First-principles data

PBE+U run on K3Mn2NiO6 in No. 2 finished: volume = 16 Å³ per atom
HSE06 run on rutile (O2Ti) finished: calculated smallest direct gap = 3.252 eV [experiment: smallest direct gap 3.2 eV (rutile)]